First-principles data

| crystal | symmetry | case | functional | remark | result |
|---|---|---|---|---|---|
| oxygen vacancy in amorphous indium–gallium–zinc oxide (In:Ga:Zn atomic ratio 4:1:1) | - | O environment 3In + 1Zn, 3-site mean | HSE06 | a learned potential made the glass; not checked against measurements; the RPA puts such levels lower in energy; leaves out sites that trap nothing; some of its traps are shallow in r2SCAN, and may ionise in a larger cell | thermodynamic transition level ε(+2/0) measured downwards from the CBM, after any downhill hop in each charge state -0.81 eV |
| amorphous HfO2 with 6.7 OH per nm² | - | tetrakis(dimethylamido)hafnium adsorbed on a full inhibitor layer of methoxytrimethylsilane (bound by SiMe3(OMe) + H* → SiC3H9* + CH4O; 2.5 per nm²), less one molecule per cell,, 1.19 nm² cell, gas at 10 Pa | transition-state theory on optB88-vdW//r²SCAN+rVV10 | not checked against measurements; one patch of a glass that a learned potential made; with estimated vibrations | log10 θ_eq of the intact molecule at 250 °C, neglecting reactions -4.0 |
| gaseous Ni(PF3)2⁺ | - | doublet, cation of: bis(trifluorophosphine)nickel | ωB97X-D3(BJ) | - | distance from central Ni to ligand P 2.263 angstrom; P-Ni-P bond angle 179 degrees |
| amorphous InGaZnO4 of low density (5.24 g/cm³) | - | O atom (bonded to 3 In and 1 Ga; to 2 In and 1 Ga without the defect; 3.27 Å from the defect) at interstitial H (charge -1; as H on metal; nearest metals Ga at 1.5 Å, Zn at 2.7 Å, Ga at 2.8 Å, Ga at 3.0 Å and In at 3.0 Å) | r2SCAN | not checked against measurements; a learned potential made the glass; usually not the lowest form at this charge; without the cell's charged background, about 0.2 eV higher per unit of positive charge; with the core hole its sign may differ | initial-state O 1s core-level binding energy shift relative to the O average in the defect-free film 0.51 eV; defect-induced initial-state shift in the O 1s binding energy of the same atom 0.17 eV |
| amorphous SiO2 with 4.1 OH per nm² | - | I atom (in H2ISi; bonded to Si; accepting an H bond from O) of the adsorbed product of the step O-H* + SiH2I2 → O-SiH2I* + HI, coverage 0.69 per nm² | PBEsol ΔSCF on r²SCAN+rVV10 geometries | its lab check passed, but had no case like this; one small patch, and a learned potential made the glass; the surface is metastable, as it has a lower form; the product may have lower forms | I 3d5/2 XPS peak position on a binding-energy scale zeroed at the adsorbate-free surface's vacuum level and calibrated with one measured line 626.32 eV |
| Ne–Hf pair (neutral atoms, isolated) | - | lowest state found, referenced to the free atoms | scalar-relativistic r²SCAN | not checked against measurements; lacks spin-orbit coupling, which matters here | pair interaction energy at an interatomic distance of 1.4 Å 13.02 eV; pair interaction energy at an interatomic distance of 1.5 Å 8.424 eV; pair interaction energy at an interatomic distance of 1.6 Å 5.544 eV; pair interaction energy at an interatomic distance of 1.8 Å 2.426 eV; pair interaction energy at an interatomic distance of 2 Å 1.145 eV; pair interaction energy at an interatomic distance of 2.2 Å 0.628 eV |
| polar orthorhombic HfO₂ whose cation sites are 6.25% Y and 3.12% Si, with 1.56% of the O sites vacant to compensate | - | stress-free cell, one SQS of composition Hf₂₉Y₂SiO₆₃, uniform +P to -P reversal, polar ↔ spacer layers | r²SCAN+rVV10 | not checked against measurements; includes an atom's hop to another site | E_reversed − E_initial (dopants fixed in place) 25.1 meV per formula unit; P_sp (half the switching charge along c) 44.1 μC/cm2 |
| aluminium | Fm-3m, no. 225 | exchange of a solute V atom with a neighboring Al vacancy, jump distance 2.83 Å, fractional displacement (0, 0.5, 0.5) | RPBE | not checked against measurements; sensitive to the k-points; not relaxed in its magnetic state | forward hop barrier 1.34 eV |